Calculated properties

Formula & Space group & System & Method & Remark & Result \\
\hline
ordered Sc0.5In0.5N & P3m1, trigonal & - & PBEsol & - & direction-averaged hole mass m_h (harmonic mean) 0.523 m₀; modulus of rigidity (Hill average) 41.83 GPa; polycrystalline Young's modulus (Hill) 113.1 GPa; C11 225.4 GPa; C12 129.9 GPa \\
ordered Mg0.5Hg0.5S & Pmn21, orthorhombic & - & mBEEF & doubtful & direction-averaged hole mass m_h (harmonic mean) 0.700 m₀ \\
Br3ClI4Zr4 & P1, triclinic & - & HSE06+D3(BJ) & - & direction-averaged hole mass m_h (harmonic mean) 0.870 m₀; enthalpy of mixing ΔH_mix from the Cm end members ZrICl and ZrIBr 1.229 meV atom⁻¹ \\
SnZrS3 & Pnma & - & r²SCAN & - & direction-averaged hole mass m_h (harmonic mean) 0.701 m₀ \\
Ba6O8Ti & Fm-3m, cubic & - & r²SCAN & doubtful: two programs disagree under PBEsol & direction-averaged hole mass m_h (harmonic mean) 1.071 m₀ \\
S3SbSc & P21/m, monoclinic & atomically thin sheet, 1 ML & r²SCAN+D3(BJ) & - & direction-averaged hole mass m_h (harmonic mean) 0.774 m₀ \\
Na2O4PdZn & P2/m, monoclinic & - & HLE17 & doubtful & direction-averaged hole mass m_h (harmonic mean) 1.715 m₀ \\
In2ZrI6 & R-3 & - & rVV10 & doubtful & direction-averaged hole mass m_h (harmonic mean) 0.626 m₀ \\
Al2Na4Sc2Se3Te5 & Cm, monoclinic & - & PBEsol & doubtful: the gap is so narrow that the bands may be inverted & direction-averaged hole mass m_h (harmonic mean) 0.302 m₀ \\
CrF6La & Fm-3m, cubic & - & optPBE-vdW & doubtful & direction-averaged hole mass m_h (harmonic mean) 8.778 m₀ \\
Al2Ga2Li4Se3Te5 & P1, triclinic & - & PBEsol & - & direction-averaged hole mass m_h (harmonic mean) 0.420 m₀; enthalpy of mixing ΔH_mix from the Pc end members Li2AlGaTe4 and Li2AlGaSe4 3.598 meV atom⁻¹ \\
Ca2N2Sr & P-3m1, trigonal & - & mBEEF & - & direction-averaged hole mass m_h (harmonic mean) 1.554 m₀ \\